Simulation summary

With ωB97X-D3(BJ), we obtain for gaseous Ti(NMe2)2(OH)2⁺ (doublet, cation of: bis(dimethylamido)dihydroxotitanium) a highest Hirshfeld fragment spin population among the dimethylamido ligands of 0.79 and an integrated spin density per hydroxyl ligand (Hirshfeld partitioning) of 0.01. Calculations on gaseous Sn(tBu)(NMe2)3⁻ (doublet, anion of: (tert-butyl)tris(dimethylamido)tin) with ωB97X-D3(BJ) yield a highest Hirshfeld fragment spin population among the dimethylamido ligands of 0.24.